First-principles data

## (001) tetragonal GaY4NaS4 surface in No. 87
DFT-PBEsol results
work function: 3.25 eV

## (0001) trigonal Pt3Ni2Mn surface in No. 164
DFT-r2SCAN results
surface energy: 1.40 J/m²

## Ca3ZnO4 in I-43m, compare: mixture
RPBE results
volume in RPBE: 13.56 Å³ per atom
formation energy in RPBE: -2.319 eV per atom

## ZnZr2N2Se2 in R3m
DFT-r2SCAN results
density: 5.94 g/cm³
energy above competing phases: 104 meV/atom
cohesive energy: 5.41 eV/atom

## cubic Al3Y5Se12 in No. 230
DFT-HSE06 results
calculated least direct gap: 1.93 eV
calculated band gap with spin-orbit coupling: 1.82 eV

## triclinic GaCuScGe24Si32P5 in No. 1, spin polarisation off
DFT-r2SCAN results
density: 3.66 g/cm³
cohesive energy: 4.22 eV/atom

## triclinic Mn8Sb16O33 in No. 1
r²SCAN+U results
largest atomic moment: 4.18 μB
magnetisation: 0.00 T

## tetragonal Cs5As3O10 in No. 92
r²SCAN+rVV10 results
net magnetic moment: 0.00 μB per atom

## triclinic TaCsSiS5 in No. 2
HSEsol results
volume: 26.0 Å³ per atom

## anorpiment (arsenious sulfide)
r²SCAN+rVV10 results
formation energy: -0.17 eV per atom
expt.: As2S3 (amorphous): formation enthalpy -66.9 kJ/mol (298.15 K)

## (011) monoclinic Al4ZnNb10 surface in No. 10
DFT-r2SCAN results
surface energy: 2.33 J/m²

## orthorhombic Ta2Tl2O7 in No. 74
DFT-r2SCAN results
shear modulus: 87 GPa
Young's modulus: 223 GPa

## orthorhombic Al2ZnSiAs4 in No. 31
DFT-HSE06 results
calculated band gap: 1.93 eV

## orthorhombic GaZnON in No. 31
DFT-r2SCAN results
formation energy: -1.11 eV per atom

## trigonal Ga2AuLiO4 in No. 164
DFT-r2SCAN results
density: 8.14 g/cm³
energy above competing phases: 44 meV/atom
cohesive energy: 4.51 eV/atom

## tetragonal CuIrNi6 in No. 129
DFT-r2SCAN results
volume: 11.2 Å³ per atom

## trigonal Al3Ga32CdN36 in No. 156
DFT-r2SCAN results
shear modulus: 107 GPa
Young's modulus: 272 GPa

## rhombohedral Cd3Ag3Ni16As7 in No. 160
DFT-r2SCAN results
net magnetic moment: 0.00 μB per atom

## (011) monoclinic Ba6K2Ge4Te5 surface in No. 5
r²SCAN+rVV10 results
remark: perhaps lowered by a distortion
surface energy: 0.42 J/m²

## BaLaCuTiO6 in P4/mmm, (101) surface
DFT-r2SCAN results
surface energy: 1.24 J/m²

## triclinic PtAgF6 in No. 2
DFT-r2SCAN results
largest atomic moment: 0.48 μB
magnetisation: 0.00 T
lead of parallel spins over the best other order: -1 meV per magnetic atom

## triclinic Ti7ScNiLu15O40 in No. 1
DFT-r2SCAN results
volume: 13.8 Å³ per atom

## rhombohedral yttrium oxide fluoride in No. 166, O vacancy defect
the study of a defect in DD-RSH-CAM (with r²SCAN's lattice and size correction) results
defect's acceptor level by DD-RSH-CAM, above the valence-band top: 7.33 eV
defect's deepest level by DD-RSH-CAM, from the nearer band edge: 2.71 eV
anion vacancy's donor level below the conduction-band bottom, by DD-RSH-CAM: 2.47 eV

## rhombohedral Hf3MnSe7 in No. 148
DFT-HSE06 results
calculated band gap: 1.57 eV